At the ωB97M-V/SMD//B3LYP-D4 level, the aqueous-phase TS2 for Si-N bond dissociation of the silicon nitride cluster SiF3-NHSiF3 by HF accompanied by H3O⁺ (3 further explicit waters, etchant at 1 mol/L, its parts already together, associative path; at this point: H transfer) shows a Si-N Wiberg bond order (bond to the leaving group) of 0.57, an intrinsic atomic orbital charge on the central Si of 2.06 e and an intrinsic atomic orbital charge on the leaving N of -1.09 e.
At the ωB97M-V/SMD//B3LYP-D4 level, the first intermediate in the aqueous cleavage of the Si-N bond of Si(OH)-NH at a corner of the cage Si4(NH)6, whose other corners bear H (a cluster model of silicon nitride) by H3PO4 (3 further explicit waters, etchant at 1 mol/L, associative path; at this point: adduct) shows a Si-N Wiberg bond order (bond to the leaving group) of 0.33, an intrinsic atomic orbital charge on the central Si of 1.76 e and an intrinsic atomic orbital charge on the leaving N of -0.96 e.
At the ωB97M-V/SMD//B3LYP-D4 level, the intermediate in the aqueous cleavage of the Si-N bond of SiF3-N(SiH3)2 (a cluster model of silicon nitride) by HF (no further explicit waters, etchant at 1 mol/L, associative path; at this point: adduct) shows a Si-N Wiberg bond order (bond to the leaving group) of 0.44, an intrinsic atomic orbital charge on the central Si of 2.06 e and an intrinsic atomic orbital charge on the leaving N of -1.10 e.
At the ωB97M-V/SMD//B3LYP-D4 level, the second transition state in the aqueous cleavage of the Si-N bond of Si(NHSiH3)2(NH2)-NHSiH3 (a cluster model of silicon nitride) by two HF (3 further explicit waters, etchant at 1 mol/L, its parts already together, associative path; at this point: 2 H transfers) shows a Si-N Wiberg bond order (bond to the leaving group) of 0.63, an intrinsic atomic orbital charge on the central Si of 1.75 e and an intrinsic atomic orbital charge on the leaving N of -1.10 e.
According to ωB97M-V/SMD//B3LYP-D4, the first transition state in the aqueous cleavage of the Si-N bond of SiF2-NH in the ring SiF2NH(SiH2NH)3 (a cluster model of silicon nitride) by F⁻ (3 further explicit waters, etchant at 1 mol/L, associative path; at this point: Si-O forms and H transfer) has a Si-N Wiberg bond order (bond to the leaving group) of 0.79, an intrinsic atomic orbital charge on the central Si of 1.90 e, an intrinsic atomic orbital charge on the leaving N of -1.19 e and a Si-O Wiberg bond order (forming bond) of 0.20.
At the ωB97M-V/SMD//B3LYP-D4 level, the fifth intermediate in the aqueous cleavage of the Si-N bond of Si(SiH3)2(NH2)-NHSiH3 (a cluster model of silicon-rich nitride) by water (helped by H3PO4) (3 further explicit waters, etchant at 1 mol/L, associative path; at this point: adduct) shows a Si-N Wiberg bond order (bond to the leaving group) of 0.33, an intrinsic atomic orbital charge on the central Si of 0.93 e, an intrinsic atomic orbital charge on the leaving N of -0.95 e and a Si-O Wiberg bond order (new bond) of 0.75.
According to ωB97M-V/SMD//B3LYP-D4, the intermediate in the aqueous cleavage of the Si-N bond of Si(OH)3-NHSiH3 (a cluster model of silicon nitride) by HF (no further explicit waters, etchant at 1 mol/L, associative path; at this point: adduct) has a Si-N Wiberg bond order (bond to the leaving group) of 0.40, an intrinsic atomic orbital charge on the central Si of 1.91 e, an intrinsic atomic orbital charge on the leaving N of -0.94 e and a Si-F Wiberg bond order (new bond) of 0.52.
At the ωB97M-V/SMD//B3LYP-D4 level, the fourth intermediate in the aqueous cleavage of the Si-N bond of Si(NH2)2(OH)-NH2 (a cluster model of silicon nitride) by HF with H3PO4 (3 further explicit waters, etchant at 1 mol/L, its parts already together, associative path; at this point: adduct) shows a Si-N Wiberg bond order (bond to the leaving group) of 0.51, an intrinsic atomic orbital charge on the central Si of 1.89 e, an intrinsic atomic orbital charge on the leaving N of -0.79 e and a Si-F Wiberg bond order (new bond) of 0.61.